triclinic Ag$_2$GaTeSe$_4$ (P1) by r2SCAN+rVV10 -> Ga–Se nearest-neighbor distance 2.40 angstrom, Ag–Se nearest-neighbor distance 2.55 angstrom, Te–Se nearest-neighbor distance 2.60 angstrom
rhombohedral In$_{12}$Sn$_6$Bi (R$\bar{3}$m) by DFT-r2SCAN -> In–Sn nearest-neighbor distance 3.08 angstrom, In–Bi nearest-neighbor distance 3.14 angstrom
SnFeSr2O6 (P4/mmm) by r2SCAN+U -> Fe–O nearest-neighbor distance 1.93 angstrom, Sn–O nearest-neighbor distance 1.99 angstrom, Sr–O nearest-neighbor distance 2.80 angstrom
Y2TiNbSi2 (P-4m2) by DFT-r2SCAN -> Nb–Si nearest-neighbor distance 2.71 angstrom, Ti–Si nearest-neighbor distance 2.71 angstrom, Y–Si nearest-neighbor distance 2.96 angstrom